Computed values

SiGeC2 in #115 by CHGNet 0.3.0 (machine-learned potential) → volume 11.3 Å³ per atom
hafnium oxide(100) surface in #137, 12.6 Å film by PBE → electron affinity 1.92 eV [experiment: HfO2 (phase not stated): electron affinity = 2.5 eV]
Pt4S2SbSe5 in Pm, middle pair by PBE+D3(BJ) → shortest distance between the two Sb atoms 3.732 Å
Cd2AsP3 in #5, point defect In_{Cd}, 1 in 8 by r²SCAN → substitution energy 0.59 eV
ZrTiTe4, 2D sheet by PBEsol → lattice constant a 3.776 Å, lattice constant b 6.562 Å, height between the outermost atoms 3.612 Å
Sc2In2AlN5 in C2/m, neutral N vacancy (next to 2 In and 4 Sc), 30-atom cell by r²SCAN → mean outward shift of the defect site's first shell of neighbours -0.006 Å, largest shift of a host atom 0.147 Å
Ba3Al2Si2(010) surface in #71, 7.5 Å film by PBEsol → mean distance to the nearest neighbour 2.896 Å, distance between the film's outermost nuclei 5.365 Å, shortest distance between two atoms 2.494 Å
yttrium monochloride in #166, 2D sheet, 2 layers by r2SCAN+rVV10 → density of states within about 0.2 eV of the Fermi level 1.621 states/eV per atom
RuCu2(001) surface in #139, 5.8 Å film by PBEsol (remark: doubtful: it includes the strain energy of another functional's geometry) → surface energy 1.88 J/m²
In2PAs in #160, point defect V_{In}⁰ (next to 1 As and 3 P), 28-atom cell by LDA (remark: doubtful: the moment doesn't fit the electron count, so bands are partly filled on this k-mesh) → theoretical gap between filled and empty levels 0.000 eV
Ba2TiRuO6 in #123, point defect H_{O} (next to 1 Ru and 1 Ti), 16.7% H by HSE06 → net spin moment of the cell 0.998 μB, largest spin moment on one atom 0.789 μB
SiSSe in P3m1, sheet, 1 layer by optB86b-vdW (remark: doubtful) → ionization potential 5.77 eV
demicheleite-(Cl) (bismuth sulfochloride) in #62, point defect Cl_{S}⁰, 24-atom cell by r2SCAN+D3(BJ) → mean outward shift of the defect site's first shell of neighbours 0.166 Å, largest shift of a host atom 0.382 Å
titanium(III) oxide(0001) surface in #167, 11.5 Å film by PET-OMat-S (machine-learned potential) → surface energy 1.23 J/m²
ScSi2TaO8 in #119, point defect V_{Ta}⁰, 48-atom cell by LDA → largest spin moment on one atom 0.410 μB
InGa3P2As2 in #42 by PBE → bulk modulus 64 GPa